compound	symmetry	method	heat of formation [eV/atom]
Ba2MnSe2F2	P-4m2, #115	r2SCAN	-2.8
RbV3Cl12	P-3	r²SCAN+U+rVV10	-1.4